Computed values

r²SCAN+rVV10 gives Cs2ZrO3 (Cmcm) a r2SCAN+rVV10 work of adhesion Wad with Au(111) of 0.38 J m⁻², a r2SCAN+rVV10 interfacial energy with Au(111) of 1.27 J m⁻² and an adhesion-to-cohesion ratio for contact with gold (111) at the r²SCAN-rVV10 level of 0.16.